With rSCAN, we obtain for BaPbTi2S6 (barium lead titanium sulfide) (#123) a density of electronic states g(E) within roughly 0.2 eV on either side of the Fermi level of 0.211 states/eV per atom.